Simulation summary

DFT (PBEsol) predicts that the band of the bend of OH bonded to Ru and Si (one mode per cell) at the reacting site after the step O-Ru(C5H5)(CO)2* + H2O → O-Ru(OH)(CO)2* + CpH (earlier: RuCpEt(CO)2 binds at O-H and loses Et as C2H6) on OH-terminated α-cristobalite SiO2(101) with 4.9 single Si-OH groups per nm² (1.6 nm² cell) (remark: not checked against measurements; the product may have lower forms) has an IIR per cell (E ⊥ surface) of 38 km/mol.